Q: What does LAK on r2SCAN geometries give for an O atom (bonded to 2 In and 2 Zn; 3.75 Å from the defect) at an O vacancy (charge +2; the missing O was bonded to 2 In and 2 Zn; nearest metals Zn at 2.0 Å, Zn at 2.4 Å, In at 2.4 Å, In at 2.7 Å and Zn at 3.0 Å) in amorphous mixed oxide of indium, gallium and zinc in the atomic proportions 5:1:6 (remark: such values missed their lab check; a learned potential made the glass)?
A: The ¹⁷O quadrupole coupling C_Q (eQV_zz/h) is 2.69 MHz.

Q: What does r2SCAN meta-GGA give for Fe_i in zinc-blende Si0.5Ge0.5 (ordered alloy, ground-state structure in each charge state) (remark: not checked against measurements)?
A: The donor level (0/+1) above E_v is 0.13 eV, the rate of change with pressure of E_T − E_V for the (+1/0) level is -24 meV/GPa and the ∂(E_CBM − ε(+1/0))/∂P is 6 meV/GPa.

Q: What does HSE06 hybrid DFT give for La_Zr in monoclinic ZrO2 (charge +2, spin 3/2, about C1 symmetry, nucleus: O with 1 O at 2.10 Å and 4 Zr at 2.22 to 2.45 Å, 7.07 Å from the atom with the most spin) (remark: a lower, rearranged state exists)?
A: The principal component of A(¹⁷O) with the smallest absolute value is 0.22 MHz, the ¹⁷O principal hyperfine coupling constant (middle by magnitude) is 0.50 MHz, the largest-magnitude principal value of the ¹⁷O hyperfine tensor is -73.5 MHz and the core-polarisation term of the isotropic ¹⁷O HFCC is 21.2 MHz.

Q: What does HSE06 on r2SCAN geometries give for the 96 O atoms in amorphous mixed oxide of indium, gallium and zinc in the atomic proportions 5:1:3 (pristine structure from quench run 2) (remark: such values missed their lab check; a learned potential made the glass)?
A: The mean absolute C_Q(¹⁷O) (all sites) is 3.26 MHz, the mean absolute value of C_Q (e²qQ/h) for ¹⁷O at the 31 sites bound to 3 metal centres is 4.79 MHz, the mean absolute value of C_Q (e²qQ/h) for ¹⁷O at the 61 sites bound to 4 metal centres is 2.58 MHz and the mean absolute value of C_Q (e²qQ/h) for ¹⁷O at the 4 sites bound to 5 metal centres is 1.82 MHz.

Task: estimate the transition-state theory on rev-vdW-DF2//r2SCAN+rVV10 result for WCl5 adsorbed on a full inhibitor layer of acetylacetone (enol) (bound by Hacac + NH2* → C5H7O2* + NH3; 3.4 per nm²) on a-Si3N4 with 4.3 NH2/nm² and 4.3 NH/nm² (1.16 nm² periodic slab, gas held at 10 Pa) (remark: not checked against measurements; one patch of a glass that a learned potential made; the slab has a lower form; with estimated vibrations).
Answer: log10 of the equilibrium site occupancy (fraction of sites) by the intact molecule at 400 °C, neglecting reactions -3.3

Task: estimate the PBEsol + defect scattering theory result for Cl_Si in OsSi (Pm-3m, No. 221) (remark: not checked against measurements; may not be converged with the cell's size; spin-orbit coupling would change it).
Answer: specific residual resistivity (dilute limit) 12.8 μΩ cm per at.%

Task: estimate the RPBE ΔSCF on r2SCAN+rVV10 geometries result for a C atom (bonded to 2 H and C, and to 3 Mo of the surface) of intact adsorbed C2H4 on bare Mo(110) slab (areal coverage of 0.89 per square nanometer) (remark: not checked against measurements; at best metastable, as a reacted form is lower).
Answer: C 1s binding energy shift with respect to C bound to 2 H and another C in gaseous C2H4 (adsorbate-free surface's work function added) -1.98 eV

Q: What does r2SCAN ΔSCF on r2SCAN+rVV10 geometries give for a C atom (in C7H9Ru; bonded to H, 2 C and Ru; one of 4 alike) of the adsorbed product of the step O-H* + Ru(EtCp)(dmpd) → O-Ru(EtCp)* + Hdmpd (dmpd = 2,4-dimethylpentadienyl) on (101)-oriented α-cristobalite SiO2 with a single-silanol surface concentration of 4.9 × 10¹⁴ cm⁻² (areal coverage of 0.61 per square nanometer) (remark: its lab check passed, but had no case like this; the product may have lower forms)?
A: The C 1s core-electron binding energy (CEBE) from the adsorbate-free substrate's vacuum level on a scale anchored to one measured line is 290.35 eV.

Task: estimate the r2SCAN meta-GGA result for an In atom (neighbours O at 2.13, 2.15, 2.17, 2.18, 2.19 and 2.22 Å; nearest metal Zn at 2.86 Å; 4.42 Å from the defect) at interstitial H (charge 0; as H on metal; nearest metals Zn at 1.8 Å, In at 2.0 Å, Zn at 2.8 Å, Zn at 2.9 Å and Zn at 3.0 Å) in amorphous In-Zn oxide (In:Zn = 1:5) (remark: a learned potential made the glass; the structure isn't a minimum in HSE06; this method's Ga and In couplings were 30 to 70% too small in two measured radicals; the isotropic part lacks core polarization; this form is never the stable one in HSE06).
Answer: isotropic hyperfine interaction with the indium-115 nucleus -24.5 MHz, principal ¹¹⁵In hyperfine coupling constant of least magnitude -21.8 MHz, principal hyperfine parameter A_ii of ¹¹⁵In (second largest in magnitude) -25.8 MHz and ¹¹⁵In hyperfine coupling tensor principal component (largest in magnitude) -26.1 MHz

Q: What does r2SCAN meta-GGA give for an O atom (bonded to 4 In; 3.48 Å from the defect) at an O vacancy (charge +2; the missing O was bonded to 2 In and 2 Ga; nearest metals In at 2.2 Å, Ga at 2.4 Å, In at 2.5 Å, Ga at 2.6 Å and Ga at 3.4 Å) in In-Ga-O in the amorphous phase (In:Ga at. ratio 3:1) (remark: such values missed their lab check; a learned potential made the glass; includes a lasting rearrangement of the glass)?
A: The ¹⁷O quadrupole coupling C_Q (eQV_zz/h) is -1.85 MHz and the η_Q is 0.78.

Q: What does HSE06 on r2SCAN geometries give for a Zn atom (neighbours O at 1.92, 1.95 and 2.02 Å; nearest metal In at 2.84 Å; 1.87 Å from the defect) at an O vacancy (charge +1; the missing O was bonded to 3 In and 1 Zn; nearest metals In at 1.8 Å, Zn at 1.9 Å, In at 2.5 Å, In at 2.6 Å and Ga at 3.5 Å) in a-InGaZnO4 (remark: not checked against measurements; a learned potential made the glass; the isotropic part lacks core polarization; this form is never the stable one in HSE06)?
A: The zinc-67 isotropic hyperfine constant is 115 MHz, the ⁶⁷Zn hyperfine tensor eigenvalue closest to zero is 103 MHz, the zinc-67 principal hyperfine parameter A of intermediate magnitude is 109 MHz and the largest-magnitude principal component of the zinc-67 hyperfine interaction is 133 MHz.

Q: What does ωB97M-V//ωB97X-D3(BJ) give for the dissociative attachment of a free electron to WF2(NH2) (gas phase, products WF(NH2)⁻ and F) (remark: not checked against measurements; a ground state's spin is unsure)?
A: The 0 K thermochemical limit for the reaction is 4.90 eV.

Task: estimate the rev-vdW-DF2//r2SCAN+rVV10 result for the reaction RuO4 → RuO3* + O* at a full inhibitor layer of trichloro(propyl)silane (bound by Si(nPr)Cl3 → SiC3H7Cl2* + Cl*; 2.0 per nm²), less one molecule per cell, on bare Cu(111) (1.48 nm² cell) (remark: not checked against measurements; its electronic state is in doubt; the inhibitors move aside, over an unknown barrier).
Answer: transition-state energy relative to the separated reactants -1.87 eV, energy barrier with respect to the adsorbed state 0.71 eV and E_TS(inhibited) − E_TS(uninhibited), each at its best site -0.07 eV

Task: estimate the rev-vdW-DF2 result for the reaction CH2CHCHC* + O* → CHCHCHC* + OH* on Ru(10-11) (remark: this method missed its lab check; a lower path, on which other bonds change too, may exist).
Answer: E_a relative to separately adsorbed reactants 1.55 eV

Q: What does r2SCAN meta-GGA give for N on O's site in amorphous In-Ga-Zn oxide (In:Ga:Zn = 2:1:3) (at an O site originally bonded to In at 2.19 Å, In at 2.22 Å, In at 2.23 Å, In at 2.25 Å) (remark: a learned potential made the glass; not checked against measurements, and a related check on crystals missed; the RPA puts such levels lower in energy; one site in one model)?
A: The transition level (−1/+1) below E_c is 0.56 eV.

Q: What does rev-vdW-DF2//r2SCAN+rVV10 give for the reaction C2H5O* + H2 → EtOH + H* at a full inhibitor layer of ethanol (bound by EtOH + OH* → C2H5O* + H2O; 5.9 per nm²) on amorphous HfO2 with 6.7 OH/nm² (in-plane cell area 1.19 nm²) (remark: r2SCAN+rVV10 missed its lab check on layers' densities and losses; one patch of a glass that a learned potential made; the reference surface relaxed to a lower form)?
A: The energy barrier with respect to the adsorbed state is 1.18 eV, the transition-state energy relative to the separated reactants is 1.08 eV, the energy change of reaction from isolated reactants to adsorbed products is 0.99 eV, the E(separated products) − E(separated reactants) is 1.55 eV and the desorption energy of the gaseous by-product is 0.56 eV.